When a (001) slab of beta-tin silicon (film 16.5 angstroms in thickness) is calculated with SevenNet-0 (machine-learned potential), the surface energy σ is 0.63 J/m². Measurements on Si (Fd-3m) find a surface energy of 1.24 J/m².

We ran GGA-PBEsol on Si substituting for Al in TiTaAlC in P-3m1 (1 in 8) and found that its N(E) within ~0.4 eV of EF is 0.313 states/eV per atom.

We ran HSE06@PBE on a N-for-O substitution (site 3 of 3) in double perovskite Sr2CaTeO6 (8.33% N-doped) and found that its calculated ε(lowest unoccupied) − ε(highest occupied) is 1.877 eV, its total spin magnetic moment of the cell is 1 μ_B and its highest spin magnetic moment among all atomic sites is 0.272 μ_B.

We ran PET-MAD-S 1.6 (machine-learned potential) on rhombohedral C5 Mo1 Si4 in R3m and found that its E_form is -0.11 eV/atom.

We ran GGA-PBE on a 2D sheet of rhombohedral chromium silicon telluride in R-3 (2L) and found that its highest spin magnetic moment among all atomic sites is 2.900 μ_B.

We ran GGA-PBEsol on neutral O at an interstitial site in hexagonal ordered Ge0.5Si0.5C in P6_3mc (32-atom simulation cell, with respect to the elemental phases) and found that its E_f is 0.77 eV.

When neutral F at an interstitial site in CdI2-type nickel dioxide (supercell of 27 atoms) is calculated with WC, the total spin magnetic moment of the cell is 0.924 μ_B and the highest spin magnetic moment among all atomic sites is 0.165 μ_B.

When a (11-20) slab of rhombohedral Ga2 N1 P1 in R3m (film 7.1 angstroms in thickness) is calculated with GGA-PBE, the IP is 5.31 eV.